Compound & Space group & System & Theory & Remark & Result \\
\hline
InGa3Se3S & P3m1 & As on the Se site (site 3 of 3), 1-in-12 replacement & DFT-LDA & doubtful & net μ_spin per cell 0.000 μB; largest atomic spin magnetic moment 0.000 μB \\
SnSi5C6 & R3 & neutral C vacancy (site 3 of 4), 24-atom cell & PBEsol0 & doubtful & net μ_spin per cell 0.500 μB; largest atomic spin magnetic moment 0.131 μB \\
SnSi4C5 & P3m1 & neutral Si vacancy defect (site 2 of 4), supercell of 30 atoms & revPBE & doubtful: the moment doesn't fit the electron count, so bands are partly filled on this k-mesh & net μ_spin per cell 1.407 μB; largest atomic spin magnetic moment 0.191 μB \\
Sn3N4 & I41/amd & Al substituting for Sn (4-fold site), 1 in 12 & PBEsol+D3(BJ) & doubtful & net μ_spin per cell 0.976 μB \\
Zn6S4SeTe & P3m1 & Al on the Zn site (site 5 of 6), 16.7% Al-doped & AM05 & doubtful & net μ_spin per cell 0.229 μB; largest atomic spin magnetic moment 0.032 μB \\
SnGe5N8 & Pm & neutral Ge vacancy (site 4 of 5), 28-atom cell & DFT (PBEsol) & - & net μ_spin per cell 4 μB; largest atomic spin magnetic moment 0.589 μB \\
Ge3Si3N8 & C2 & Ga substituting for Si (site 1 of 2), 1 in 6 & DFT (PBEsol) & - & net μ_spin per cell 0.999 μB; largest atomic spin magnetic moment 0.072 μB \\
CuIn2O4 & Fd-3m & neutral In self-interstitial, supercell of 28 atoms & DFT (PBE) & - & net μ_spin per cell 1 μB; largest atomic spin magnetic moment 0.380 μB \\
KBe2BO3F2 & R32 & neutral K vacancy defect, supercell of 36 atoms & RPBE & - & net μ_spin per cell 1.002 μB; largest atomic spin magnetic moment 0.074 μB \\
CaCuF4 & I4/mcm & neutral Cu vacancy defect, supercell of 24 atoms & DFT (PBE) & doubtful: the moment doesn't fit the electron count, so bands are partly filled on this k-mesh & net μ_spin per cell 2.694 μB; largest atomic spin magnetic moment 0.951 μB \\
AlInO3 & R3c & neutral In vacancy defect, supercell of 40 atoms & DFT-LDA & - & net μ_spin per cell 3 μB; largest atomic spin magnetic moment 0.531 μB \\
zinc metagermanate ilmenite & - & neutral Zn vacancy defect, supercell of 40 atoms & AM05 & - & net μ_spin per cell 2 μB; largest atomic spin magnetic moment 0.169 μB \\
lithium chromate (Li2CrO4) & Cmcm & neutral O vacancy defect (2-fold site), supercell of 28 atoms & PBEsol+U & - & net μ_spin per cell 2 μB; largest atomic spin magnetic moment 1.625 μB \\
Hf3ZrO8 & Amm2 & vanadium on the Hf site (site 2 of 2), 1-in-6 replacement & DFT (PBEsol) & - & net μ_spin per cell 1 μB; largest atomic spin magnetic moment 0.944 μB \\
barium titanate (BaTiO3) & Pm-3m & vanadium on the Ti site, 25% V-doped & PBE0 & doubtful & net μ_spin per cell 0.500 μB; largest atomic spin magnetic moment 0.461 μB \\
sodalite-type tetracalcium trialuminate & - & F on the O site (4-fold site), 1-in-26 replacement & DFT (PBE) & doubtful & net μ_spin per cell 0.406 μB; largest atomic spin magnetic moment 0.006 μB \\
tetragonal γ-lithium aluminate & - & neutral Al self-interstitial, supercell of 32 atoms & BLYP & - & net μ_spin per cell 1 μB; largest atomic spin magnetic moment 0.170 μB \\
CdAl4O7 & C2/c & Hg on the Al site (site 2 of 2), 12.5% Hg-doped & DFT (PBEsol) & - & net μ_spin per cell 1 μB; largest atomic spin magnetic moment 0.175 μB \\
Li2GaAlO4 & C2/m & neutral Al vacancy defect, supercell of 32 atoms & DFT (PBEsol) & - & net μ_spin per cell 3 μB; largest atomic spin magnetic moment 0.355 μB \\
GeSb2SeTe3 & - & Pb on the Sb site (site 2 of 2) in a sheet, in-plane εxx = εyy = +1%, 1/8 substitution & DFT (PBEsol) & doubtful & net μ_spin per cell 0.171 μB; largest atomic spin magnetic moment 0.015 μB \\
K3AuGe4 & Pmmn & neutral antisite Au on the Ge sublattice (site 2 of 2), supercell of 32 atoms & DFT (r2SCAN) & - & net μ_spin per cell 1.002 μB; largest atomic spin magnetic moment 0.112 μB \\
1T-titanium disulfide & - & vanadium on the Ti site, +1% biaxial strain in the (0001) plane, 1/9 doping & LDA (VWN) & doubtful: the moment doesn't fit the electron count, so bands are partly filled on this k-mesh & net μ_spin per cell 0.746 μB; largest atomic spin magnetic moment 0.590 μB \\
In2Ga2PAs3 & R3m & Hg on the In site (next to 3 As and 1 P), 1-in-8 replacement & PBE+D3(BJ) & doubtful & net μ_spin per cell 0.316 μB; largest atomic spin magnetic moment 0.038 μB \\
beta-silicon nitride & P63/m & Al on the Si site, 8.33% Al-doped & DFT (PBE) & doubtful: the moment doesn't fit the electron count, so bands are partly filled on this k-mesh & net μ_spin per cell 0.773 μB; largest atomic spin magnetic moment 0.196 μB \\
Ga5AlN6 & R3 & Fe substituting for Ga (site 1 of 3), 20% Fe & DFT (r2SCAN) & - & net μ_spin per cell 5 μB; largest atomic spin magnetic moment 3.908 μB \\
ScSbTe3 & - & Pb on the Sc site in a sheet, 1-in-4 replacement & revTPSS & doubtful & net μ_spin per cell 0.333 μB; largest atomic spin magnetic moment 0.034 μB \\
HCdOCl & P63mc & Ag on the Cd site, 1-in-8 replacement & DFT (PBEsol) & - & net μ_spin per cell 0.998 μB; largest atomic spin magnetic moment 0.390 μB \\
K2PtF6 & P-3m1 & O substituting for F, 8.33% O & rVV10 & - & net μ_spin per cell 1 μB; largest atomic spin magnetic moment 0.518 μB \\
anti-PbCl2-type cesium selenide & - & neutral Cs vacancy defect (4-fold site), supercell of 24 atoms & DFT (PBEsol) & doubtful: the moment doesn't fit the electron count, so bands are partly filled on this k-mesh & net μ_spin per cell 0.544 μB; largest atomic spin magnetic moment 0.078 μB \\
HfZrGe2O8 & I-4 & Al on the Ge site (site 2 of 2), 1-in-4 replacement & DFT (PBE) & - & net μ_spin per cell 1 μB; largest atomic spin magnetic moment 0.106 μB \\
AlGa2As3 & Imm2 & Fe on the Ga site, 1-in-10 replacement & DFT (PBE) & doubtful: the moment doesn't fit the electron count, so bands are partly filled on this k-mesh & net μ_spin per cell 4.795 μB; largest atomic spin magnetic moment 3.244 μB \\
Cd2SeTe & R3m & Bi on the Se site, 1-in-7 replacement & DFT (PBEsol) & - & net μ_spin per cell 0.908 μB; largest atomic spin magnetic moment 0.198 μB \\